First-principles data

compound	symmetry	theory	bulk elastic modulus [GPa]
LaBiCrO6	Cc	r2SCAN+U	130